First-principles data

When the (1 1 2) surface plane of Ag2 As1 Cu1 O4 in P1 (another cut) is calculated with r2SCAN (remark: may be polar), the surface energy γ is 0.56 J/m².

When the (0 1 0) surface plane of C3 Ta1 Ti5 in C2/m is calculated with the study of adsorption in HSE06 (starting from r2SCAN's structures), the hydrogen adsorption energy calculated with the HSE06 hybrid functional is -1.27 eV, the nitrogen adsorption energy calculated with the HSE06 hybrid functional is -2.62 eV and the hydrogen adsorption energy minus nitrogen adsorption energy with the HSE06 hybrid functional is 1.34 eV.

When the (1 0 0) surface plane of antiperovskite Ti3AlC is calculated with r2SCAN, the energy of hydrogen adsorption with the regularized-restored SCAN (r²SCAN) functional is -0.956 eV.

When In5 Sb3 Sn1 Te1 in C222_1 is calculated with r2SCAN+rVV10, the shear modulus is 20 GPa and the Young's modulus (Y) is 52 GPa.

When Y3CuGeSe7 in P63 is calculated with r2SCAN, the E_f is -1.48 eV atom⁻¹.

We ran r2SCAN on the point defect V_O (q = 0) in monoclinic ZrO2 and found that its vacancy-induced Δμ_tot is 0.00 Bohr magnetons.

We ran r2SCAN on Hf4Zr6Ga3Sb3 in P-62m and found that its shear modulus is 64 GPa and its Young's modulus (Y) is 164 GPa.

When Al1 Mg2 N4 Sb1 in Pmn2_1 is calculated with HSE06, the volume per atom is 12.5 A^3/atom.

When Be1 P2 Pb1 in I-42d is calculated with HSE06, the theoretical band gap is 0.73 eV.

When ordered Hf0.5Ti0.5O2 in P2/c (no spin) is calculated with r2SCAN+U, the volume per atom is 11.1 A^3/atom.

We ran r2SCAN on Al3 Mn2 Pa3 in C2/m (remark: the magnetic order is undecided) and found that its maximum local moment m_max is 0.06 Bohr magnetons, its net magnetization is 0.02 T, its abs((N_↑ − N_↓)/(N_↑ + N_↓)) at EF is 1 % and its ferromagnetic stabilization energy relative to the lowest competing magnetic order is 0.0 meV per magnetic atom.

When B1 Te1 in P6_3/mmc is calculated with HSE06, the theoretical minimum vertical gap between the valence and conduction bands is 3.10 eV.

We ran r2SCAN on Al1 Mn1 Zr1 in Amm2 (remark: 35% if the elements aren't told apart) and found that its fraction of the Wulff shape covered by the predominant {hkl} family is 21 %.

When In3 Pd12 Ta1 in P4/mmm is calculated with r2SCAN, the net spin moment is 0.00 μB per atom.

We ran r2SCAN on Nb1 O3 Rb1 in P-1 and found that its energy of the self-trapped electron level below the conduction band edge is 1.51 eV, its EST (electron) is 0.63 eV and its energy level below the CBM of an electron self-trapped on Nb is 1.51 eV.

When the (1 0 6) surface plane of As2 Cr3 O2 Sr2 in I4/mmm is calculated with r2SCAN+rVV10 (remark: perhaps lowered by a distortion), the surface energy γ is 1.30 J/m².

When the point defect Fe_Ti in O15 Pb5 Ti2 Zr3 in Cm is calculated with r2SCAN, against HSE06's band edges, the position of the defect's donor level below E_CBM is 2.83 eV, the acceptor level above the VBM is 1.06 eV, the ionisation energy of the defect's deepest level with respect to the closer band edge is 1.07 eV, the defect emission peak energy is 2.03 eV and the classical capture barrier is 1.36 eV.

When Cl1 K3 O1 in Pnma is calculated with r2SCAN+rVV10, the E_f is -1.62 eV atom⁻¹.

We ran r2SCAN on the (0 0 1) surface plane of Nb3 Te2 in I4/mmm and found that its surface energy γ is 0.07 J/m².

We ran r2SCAN+U ΔSCF, scaled to measurement on Sr4Al6O12S in I-43m and found that its est. first 4f-to-5d transition energy of Ce(III) in absorption is 3.83 eV.

We ran fully quasi-harmonic phonons in HSE06 (with r2SCAN's k-mesh correction) on CrVO4-type InVO4 and found that its average linear thermal expansion coefficient at room temperature (HSE06, full QHA) is 5.1 ×10⁻⁶ K⁻¹.

We ran revTPSS on Cu8Si in I4/mmm and found that its volume per atom is 11.3 A^3/atom.

When K2NiF4-type Sr2VO4 is calculated with HSEsol, the E_f is -3.00 eV atom⁻¹.

We ran r2SCAN on Co4 La1 Th1 in Pmmm and found that its mass density is 8.74 g/cm^3, its energy relative to competing phases is 57 meV per atom, its E_coh is 4.83 eV atom⁻¹ and its DOS(EF) is 0.66 per eV per atom.